DFT results

We ran r2SCAN meta-GGA on Mg6Sn3Bi in Cmc21 and found that its occupation n_6p per Bi atom is 4.4 and its centre of gravity of the occupied Bi 6p states with respect to the Fermi energy is -1.90 eV.

When ordered Mg$_{0.75}$Zn$_{0.25}$ in No. 63 is calculated with r2SCAN meta-GGA, the reflectance at a wavelength of 450 nm is 87 %, the reflectance at a wavelength of 550 nm is 87 %, the reflectance at a wavelength of 633 nm is 86 % and the reflectance at a wavelength of 650 nm is 85 %.

When Bi$_2$Ba$_6$AsN in No. 14 is calculated with r2SCAN+rVV10, the mean Bader effective charge Q$_B$ of Ba is 1.25 e, the mean Bader effective charge Q$_B$ of Bi is -1.85 e, the mean Bader effective charge Q$_B$ of As is -1.88 e and the mean Bader effective charge Q$_B$ of N is -1.91 e.

We ran r2SCAN meta-GGA on Hg$_3$AgF$_7$ in No. 12 and found that its energy offset between the first and second valence bands is 0.32 eV.

When Zn$_5$Cu$_7$Sr in No. 44 is calculated with r2SCAN meta-GGA, the ε$_2$ at 3 eV excluding the intraband (Drude) term is 7.7 and the ε$_2$ at 5 eV excluding the intraband (Drude) term is 4.9.

When CrRbP$_2$SeS$_6$ in No. 5 is calculated with r2SCAN+rVV10, the energy above hull (E$_{hull}$) is 1 meV/atom, the atomization energy per atom is 3.69 eV atom⁻¹ and the ρ is 2.90 g/cc.

We ran r2SCAN meta-GGA on Au$_3$Ag$_5$S$_4$ in No. 1 and found that its NN Au–S separation is 2.32 angstrom and its NN Ag–S separation is 2.52 angstrom.

When MnHgCu$_2$Se$_4$ in No. 121 is calculated with r2SCAN meta-GGA, the electric field gradient V$_{zz}$ at Cu is -0.41 ×10²¹ V/m², the electric field gradient asymmetry η at the copper nucleus is 0.00, the magnitude of e²qQ/h at the Cu site is 2.20 MHz, the maximum copper nuclear quadrupole resonance (NQR) frequency is 1.10 MHz, the electric field gradient V$_{zz}$ at Mn is -2.02 ×10²¹ V/m² and the electric field gradient asymmetry η at the manganese nucleus is 0.00.